Computed values

1. Zr2AlIn (I4/mmm), on the lattice of Zr2ZnIn: HISS calculated E_gap 0.00 eV
2. PdTa (P4/nmm), +1.5% equibiaxial strain in (001): PBEsol+SOC calculated E_gap 0.00 eV
3. ordered LuNiGe0.5Si0.5 (P-6m2), constrained to the La2Ni2GeSi lattice: WC density of electronic states g(E) within roughly 0.2 eV on either side of the Fermi level 0.840 states/eV per atom
4. In2SSe2 (I41md): PBEsol+D3 (remark: doubtful: it includes the strain energy of another functional's geometry) formation energy -0.46 eV/atom
5. MoW3SO7 (Pm): PET-OMAD-S+D3(BJ) (machine-learned potential) mean atomic volume 12.0 A^3/atom
6. AuCNS (R3m): PET-MAD-S 1.6 (machine-learned potential) (remark: without LO-TO splitting) maximum zone-center phonon frequency (no LO-TO splitting) 2138 cm^-1
7. Fe2InGe (Fm-3m): PBEsol+SOC (remark: not the ground state) density of electronic states g(E) within roughly 0.2 eV on either side of the Fermi level 1.420 states/eV per atom, largest on-site spin moment 1.611 μ_B, maximum absolute local orbital moment 0.070 μ_B
8. AlPd2 (Cmc21): PET-MAD-S 1.6 (machine-learned potential) lowest ω_opt(Γ) (< 0 if imaginary) 60.44 cm^-1
9. NaCsSeF6 (P312), +1% equibiaxial strain in (0001): r²SCAN (remark: without LO-TO splitting) maximum zone-center phonon frequency (no LO-TO splitting) 524 cm^-1
10. B20 GaPd: r²SCAN+rVV10 density of electronic states g(E) within roughly 0.2 eV on either side of the Fermi level 0.257 states/eV per atom
11. ordered Sc0.5Al0.5N (P4/nmm): HSE (remark: without LO-TO splitting) maximum zone-center phonon frequency (no LO-TO splitting) 815 cm^-1
12. Sc2MgGeO6 (R3): GGA-PBEsol me* 0.78 m₀
13. AuGeSiP3 (Cm): PET-OMAD-S (machine-learned potential) (remark: without LO-TO splitting) maximum zone-center phonon frequency (no LO-TO splitting) 482 cm^-1
14. TaAsO5 (P4/n): GGA-PBEsol G_Hill 62.98 GPa, Hill-averaged Young's modulus 145.4 GPa, elastic stiffness c11 187.7 GPa, elastic stiffness c12 -39.68 GPa, elastic stiffness c13 41.32 GPa, elastic stiffness c44 52.87 GPa
15. YAu5 (P6/mmm): r²SCAN density of electronic states g(E) within roughly 0.2 eV on either side of the Fermi level 0.396 states/eV per atom, free-carrier plasma energy averaged over all directions 5.464 eV, basal-plane Drude plasma energy ħω_p 4.191 eV, c-axis Drude plasma frequency 7.377 eV, orientationally averaged ρλ figure of merit 14.51 10⁻¹⁶ Ω m², in-plane ρ0 × λ (⊥ c) 22.34 10⁻¹⁶ Ω m²
16. W2ScCsO8 (P-3m1): GGA-PBEsol mean atomic volume 19.8 A^3/atom